Calculated properties

Task: estimate the WC result for the (100) face of Ga2Ni2Ca (P4/nmm) (6.2 Å thick).
Answer: electronic DOS in a window of about ±0.2 eV centered on the Fermi energy 0.558 states/eV per atom

Q: What does HSE06 give for the (001) face of Pt4CaGe2 (P42/mnm) (5.9 Å thick)?
A: The electronic DOS in a window of about ±0.2 eV centered on the Fermi energy is 0.272 states/eV per atom.

Task: estimate the LDA result for Sn7Y3 (Cmmm).
Answer: electronic DOS in a window of about ±0.2 eV centered on the Fermi energy 0.394 states/eV per atom

Task: estimate the r²SCAN result for the (110) face of Al3AgNi2 (P4/mmm) (10.2 Å thick) (remark: doubtful).
Answer: electronic DOS in a window of about ±0.2 eV centered on the Fermi energy 0.403 states/eV per atom

Task: estimate the r2SCAN+SOC result for the (10-10) face of Ag6Y2Ca (P6/mmm) (14.0 Å thick).
Answer: electronic DOS in a window of about ±0.2 eV centered on the Fermi energy 0.688 states/eV per atom

Q: What does r²SCAN give for the (101) face of ZnHf4Mg (P4/mmm) (12.2 Å thick)?
A: The electronic DOS in a window of about ±0.2 eV centered on the Fermi energy is 0.758 states/eV per atom.

Q: What does r2SCAN+SOC give for the (101) surface of Ca2ScPd3 (P4/mmm) (9.6 Å film)?
A: The electronic DOS in a window of about ±0.2 eV centered on the Fermi energy is 0.574 states/eV per atom.

Q: What does HSE06 give for the (101) face of Al5Cu4Ni (P4/mmm) (11.6 Å thick)?
A: The electronic DOS in a window of about ±0.2 eV centered on the Fermi energy is 0.214 states/eV per atom.

Q: What does mBEEF give for the (001) face of AlAu2Pd2 (I4/mmm) (9.0 Å thick)?
A: The electronic DOS in a window of about ±0.2 eV centered on the Fermi energy is 0.285 states/eV per atom.

Q: What does HSE12 give for the (110) face of Ni5Sc4Sr (P4/mmm) (9.0 Å thick)?
A: The electronic DOS in a window of about ±0.2 eV centered on the Fermi energy is 0.453 states/eV per atom.

Q: What does PBEsol give for the (100) face of RuNdAsO (P4/nmm) (4.0 Å thick)?
A: The electronic DOS in a window of about ±0.2 eV centered on the Fermi energy is 1.514 states/eV per atom, the spin polarisation near the Fermi level is 76.58 % and the largest atomic spin magnetic moment is 2.868 μ_B.

Q: What does r2SCAN+rVV10 give for WTa2S5Se (Cm)?
A: The electronic DOS in a window of about ±0.2 eV centered on the Fermi energy is 0.535 states/eV per atom.

Task: estimate the GAM result for the (100) face of Ga3PtSr (Cmcm) (6.3 Å thick).
Answer: electronic DOS in a window of about ±0.2 eV centered on the Fermi energy 0.435 states/eV per atom

Task: estimate the PBEsol result for the (110) face of AlFe2Cr (P4/mmm) (7.8 Å thick) (remark: doubtful).
Answer: electronic DOS in a window of about ±0.2 eV centered on the Fermi energy 1.027 states/eV per atom, spin polarisation near the Fermi level -36.21 % and largest atomic spin magnetic moment 1.008 μ_B

Q: What does EV93 give for CsK2Au2 (Cmc21)?
A: The electronic DOS in a window of about ±0.2 eV centered on the Fermi energy is 0.517 states/eV per atom.

Q: What does r2SCAN+rVV10 give for ZnNiCoGe (F-43m)?
A: The electronic DOS in a window of about ±0.2 eV centered on the Fermi energy is 0.257 states/eV per atom, the average v_F is 7.867 10⁵ m/s, the spin polarisation near the Fermi level is 18.60 % and the largest atomic spin magnetic moment is 1.226 μ_B.